Simulation summary

## AlF3 [Pm-3m], -2% biaxial strain in the (001) plane
LDA results
effective mass of electrons: 0.57 m0

## ordered Sc0.4In0.4Al0.2N [R3m], ε_[0001] = -2.25%, uniaxial
PBEsol results
effective mass of electrons: 0.42 m0

## GeLi8O6 [P63cm], +4.5% axial strain along [1-100] at fixed cross-section
r2SCAN results
effective mass of electrons: 0.60 m0

## HfSnSi2O8 [Immm]
mBJ results
effective mass of electrons: 0.40 m0

## ordered Sc0.25Al0.75N [Pm-3m]
WC results
effective mass of electrons: 0.38 m0

## lithium niobium bismuth oxide Li2NbBiO6 [R3], biaxial ε_∥ = -1%, (0001) plane
PBEsol results
effective mass of electrons: 0.61 m0

## C5GeSi6 [P31m], ε_[11-20] = +1.5%, uniaxial
LAK results
effective mass of electrons: 0.33 m0

## S2Sb2SnTe2, freestanding sheet, in-plane ε_xx = ε_yy = +4%
PBEsol results
remark: doubtful: the gap is so narrow that the bands may be inverted
effective mass of electrons: 0.21 m0

## alpha-Si3N4 [P31c]
r2SCAN results
effective mass of electrons: 0.69 m0
measured: Si3N4 (amorphous): electron mass 0.5 m_e (film, approximate value)

## CdF3HMg [Cmcm]
PBEsol results
effective mass of electrons: 1.03 m0

## TiSiO4 [Pmc21]
SCAN results
remark: doubtful
effective mass of electrons: 2.30 m0

## Cd5S2Se4Zn [P3m1]
PBE+D3 results
effective mass of electrons: 0.10 m0